Simulation summary

- S substituting for Ni at the Σ5 (210)[001] symmetric tilt grain boundary in CsCl-type NiAl, one solute atom per 0.73 nm²: r2SCAN (remark: not checked against measurements) segregation energy at the most stable site, relative to a substitutional site in bulk NiAl (negative = favorable segregation) -1.49 eV